First-principles data

Crystal; Space group; System; Theory; Remark; Result
ordered GaP₀.₅Sb₀.₅; P1, #1; neutral Sb vacancy (V_{Sb}) (site 2 of 3), 24-atom supercell, referenced to the pure elements; r2SCAN; -; formation energy 2.65 eV
Y₂SbTe; P4/mmm, #123; -; rVV10; doubtful; near-Fermi-level density of states (DOS, window half-width ≈ 0.4 eV) 0.383 states/eV per atom
Zn2Ga2Al3; C2/m; (100) surface, 5.7 Å film; MACE-MPA-0 (machine-learned potential); -; surface energy 0.69 J m⁻²
NaAu₃TiTe₄; P4̄3m, #215; neutral Na antisite on the Au site (Na_{Au}), 36-atom supercell, referenced to the pure elements; PBEsol; -; formation energy -0.82 eV